Computed values

## BaMg3CrO4(PO4)2 (P-3, #147)
HSE06 results
calculated electronic band gap: 4.12 eV

## LuYCu2O4 (R-3m, #166)
HSE06 results
calculated electronic band gap: 3.98 eV

## Na3SbO (C2/m)
r2SCAN+rVV10 results
calculated electronic band gap: 1.23 eV

## Rb4Mg3Cl10 (I4/mmm, #139)
evGW0 results
calculated electronic band gap: 8.38 eV